Computed values

Compound & Symmetry & Case & Functional & Remark & Result \\
\hline
amorphous InGaO_x (In/Ga = 1/5) & - & Ga atom (with a share of the trapped electrons; neighbours O at 1.90, 2.07 and 2.23 Å; nearest metal Ga at 2.99 Å; 1.5 Å from the defect) at an O vacancy (charge 0; the missing O was bonded to 3 Ga; nearest metals Ga at 1.5 Å, Ga at 2.0 Å, Ga at 2.1 Å, In at 3.5 Å and Ga at 3.7 Å) & r²SCAN ΔSCF & not checked against measurements; a learned potential made the glass & gallium 2p core-level binding energy minus its mean value in the film without defects -0.68 eV \\
parallel bilayer MoSi2N4, AbBcBbA BcCaCcB → AbBcBbA CaAbAaC sliding & - & biaxially strained by -4%, stacking written from the bottom layer up, anion sites capitalized & DFT-LDA & not checked against measurements & γDW (shear, Frenkel-Kontorova) 1.248 eV/nm; Frenkel-Kontorova tensile soliton energy 2.192 eV/nm; tensile DW width (FK model) 16.77 nm \\
hafnium oxide (HfO2) & - & O PKA, baddeleyite-type P2_1/c (a < b < c, β = 99°), 3-fold coordinated by Hf, 192 atoms, T = 0 K, PKA direction [1 -0.98 0.34], 17° from the direction toward a bonded neighbour, passing 0.6 Å from the Hf atom 2.0 Å ahead & r²SCAN molecular dynamics & not checked against measurements & stored energy of the relaxed damage for a recoil energy of 42.8 eV 5.05 eV \\
aniline adsorbed on 4H-SiC(000-1), with one H on each top C atom & - & adsorbed without dissociation, 1.02/nm² & RPBE-D3//r²SCAN+rVV10 & not checked against measurements & adsorbate binding energy Eb (more negative = stronger binding) -0.55 eV \\
LaCl3(s) & P63/m & etch reaction LaCl3(s) + 2 NMe3(g) → LaCl3(NMe3)2(g) & RPBE//r²SCAN+rVV10 & only r2SCAN+rVV10 has a lab check's verdict & net reaction energy per atom removed -0.13 eV \\
amorphous In-Zn oxide (In:Zn = 1:3) & - & Zn atom (bonded to 4 O; 3.25 Å from the defect) at an O vacancy holding one H (charge -1; as H on metal; the missing O was bonded to 1 In and 3 Zn; nearest metals In at 1.5 Å, Zn at 1.8 Å, Zn at 1.9 Å, Zn at 2.2 Å and In at 3.3 Å) & r2SCAN meta-GGA & such values missed their lab check; a learned potential made the glass; it may ionize in a larger cell; metals trap two of the electrons, and in HSE06 such forms are almost never as stable as charge +1; the sign means little, as η is near 1 & ⁶⁷Zn C_Q -21.9 MHz; electric field gradient asymmetry parameter 0.96 \\
interfacial S at coincident Ru(0001)/3C-SiC(111) (Si-terminated) & - & substituting on the most compressed Ru site, one solute atom per 0.76 nm², matched at 4:3 surface cells, rotated by 30°, SiC strained by 1.4% and 1.4% & r2SCAN meta-GGA & not checked against measurements; an idealized interface, with no sites tried inside the SiC & segregation energy ΔE_seg from a bulk Ru substitutional site (negative if bound) -0.22 eV \\
ordered Ga0.875Al0.125As & F-43m, #216 & Ga-site P (P_{Ga}), ordered alloy, Wyckoff position 4a, coordinated by 4 As at an average distance of 2.46 Å, chemical potentials referenced to the elemental phases & rev-vdW-DF2 with HSE06 band edges & not checked against measurements & formation energy with the Fermi level at midgap 2.28 eV; favoured charge state with the Fermi energy at the middle of the band gap 1 e \\
substitutional Al on a Ti site at the C54 TiSi2(001)/bcc Ta(110) coincidence interface & - & solute areal density 1/(1.18 nm²), lattice-matched with 6:15 surface cells at a relative rotation of 10.7°, Ta lattice strained 1.6% and 0.2%, lattice parameters ordered a < b < c & RPBE & the same calculation in r2SCAN missed its lab check; an idealized interface, with no sites tried inside the Ta; the conductor would break within itself first & ΔW_sep per solute atom (Rice-Wang), solute on the TiSi2 fracture surface, negative for embrittlement -0.24 eV \\
EtOH adsorbed on graphite(0001) & - & adsorbed without dissociation, 0.77/nm² & r²SCAN+rVV10 & - & nearest nonbonded approach of adsorbate H to surface C 2.72 Å \\
rutile titanium dioxide & P4_2/mnm, #136 & interstitial Mo atom (Mo_{i}) & r²SCAN with HSE06 band edges & a lower state may be missing; an unsure finite-size correction; the guest may have taken a host atom's site & zero-phonon line (ZPL) for hole capture at q = +4 2.25 eV; Franck–Condon relaxation energy on hole trapping by the +4 charge state 0.72 eV; mean phonon energy Eph for capture of a hole by the +4 charge state 73 meV; Huang–Rhys factor (lower bound) for hole capture in the +4 charge state 9.9; classical barrier ΔEb for non-radiative hole capture in the +4 charge state 0.81 eV; photoluminescence linewidth at 300 K for recombination of a valence-band hole with the defect in charge state +4 0.57 eV \\
magnesium oxide (MgO) & - & Na-N pair (Na_{Mg}–N_{O}), charge +1, spin 1/2, about Cs symmetry, nucleus: Mg with 5 O at 1.93 to 2.15 Å and 1 N at 1.97 Å, 1.97 Å from the atom with the most spin & HSE06 hybrid DFT & this charge is never the stable one & magnesium-25 quadrupole coupling constant eQV_zz/h 10.8 MHz; asymmetry parameter η 0.84; spin density integrated over the atom's Voronoi cell -0.003 electrons; local s-channel spin population (PAW-sphere projection) -0.001 electrons; atomic p spin population ρp (PAW sphere) -0.002 electrons; atomic d spin population ρd (PAW sphere) -0.001 electrons \\